DFT results

DFT-r2SCAN gives monoclinic BiSbSe3 [C2] an electron effective mass m* of 0.32 m₀.

DFT-PBEsol gives monoclinic CuInW2O8 [C2/c] (remark: doubtful) an electron effective mass m* of 1.31 m₀.

PBE+U gives Cs2LiVO4 [Cmc21] (+1% biaxial strain in the (001) plane) (remark: doubtful) an electron effective mass m* of 3.94 m₀.

rev-vdW-DF2 predicts that tetragonal CdSnO2 [P4/nmm] has an electron effective mass m* of 0.55 m₀.

DFT-r2SCAN gives monoclinic YScAlN3 [Cm] (ε_[010] = +2%, uniaxial) (remark: doubtful) an electron effective mass m* of 0.32 m₀.

DFT-PBEsol gives monoclinic Cu2Sc2S3Se [C2] (under 1 GPa pressure) an electron effective mass m* of 0.91 m₀.

DFT-PBEsol gives rhombohedral scandium aluminate (ScAlO3) [R3m] an electron effective mass m* of 1.50 m₀.

DFT-PBEsol predicts that tetragonal Sr2ScTaO6 [P4/mmm] (remark: doubtful) has an electron effective mass m* of 0.43 m₀.

DFT-PBEsol gives monoclinic Sn2Sb2O7 [P21/c] an electron effective mass m* of 1.44 m₀.

DFT-PBE predicts that In2AlGaO6 [R3] has an electron effective mass m* of 0.22 m₀.

DFT (LDA) predicts that Sb2Se3 [Pnma] (+3% uniaxial strain along [010]) (remark: doubtful) has an electron effective mass m* of 0.25 m₀. Experiment gives unstrained Sb2Se3 (Pnma) an electron mass of 2.2 m_e.

optB88-vdW gives HgAl2Te4 [I-4] (at 2 GPa) (remark: doubtful) an electron effective mass m* of 0.27 m₀.

DFT-PBE predicts that tetragonal titanium orthosilicate (TiSiO4) [P-421m] has an electron effective mass m* of 2.17 m₀.

DFT (LDA) gives cubic LaAlO3 [Pm-3m] (+1.6% biaxial strain in the (001) plane) an electron effective mass m* of 0.50 m₀.

WC predicts that trigonal LaScF6 [P-3m1] (remark: doubtful) has an electron effective mass m* of 5.60 m₀.

DFT-PBEsol predicts that cubic potassium hexabromoselenate (K2SeBr6) [Fm-3m] has an electron effective mass m* of 0.31 m₀.

LAK gives rhombohedral LaYAl2O6 [R32] ((0001) in-plane biaxial strain of -1.5%, no out-of-plane cell relaxation) an electron effective mass m* of 1.08 m₀.

r2SCAN+rVV10 gives tetragonal barium monoxide (BaO) [P4/nmm] an electron effective mass m* of 0.73 m₀. Measurements on BaO (phase not stated) find an electron mass of 0.59 m_e (600 K, Hall mobility).

DFT-PBEsol predicts that tetragonal Pb2HfZrO6 [P4/mmm] (remark: doubtful) has an electron effective mass m* of 0.27 m₀.

DFT-PBEsol predicts that orthorhombic Pb3ZrSn2O9 [Cmmm] (in the Pb3ZrTi2O9 lattice) (remark: doubtful) has an electron effective mass m* of 0.28 m₀.

DFT-PBEsol predicts that Y3Ga2Al3N8 [Pm] has an electron effective mass m* of 0.25 m₀.

DFT-PBE gives tetragonal BaSrZr2O6 [P4/mmm] (-0.75% biaxial strain parallel to (001)) an electron effective mass m* of 0.49 m₀.

r2SCAN+D3(BJ) predicts that monoclinic In4Ga2P3As3 [Cm] has an electron effective mass m* of 0.05 m₀.

DFT (LDA) predicts that In3GaSe2S2 [P3m1] (-3.6% biaxial strain in the (0001) plane) has an electron effective mass m* of 0.13 m₀.

LAK gives tetragonal BaCaHf2O6 [P4/mmm] (under 3 GPa pressure) an electron effective mass m* of 0.50 m₀.

r2SCAN+rVV10 predicts that monoclinic HfPtSe4 [P2/m] has an electron effective mass m* of 0.33 m₀.

GFN1-xTB (tight binding) gives rhombohedral B2NP [R3m] an electron effective mass m* of 0.70 m₀.

optB88-vdW gives h-boron nitride [P63/mmc] (-2% biaxial strain parallel to (0001)) an electron effective mass m* of 0.52 m₀.

DFT-PBEsol gives a two-dimensional structure of cadmium(II) fluoride (CdF2) an electron effective mass m* of 0.55 m₀.

optB88-vdW gives orthorhombic SbTaCl8 [Cmmm] (under 1.5 GPa pressure) an electron effective mass m* of 0.54 m₀.

DFT (LDA) gives rhombohedral Li2BiNbO6 [R3] (ε_[0001] = +1.5%, uniaxial) an electron effective mass m* of 0.76 m₀.

LDA (VWN) gives cubic BaSrHf2O6 [Fm-3m] an electron effective mass m* of 0.46 m₀.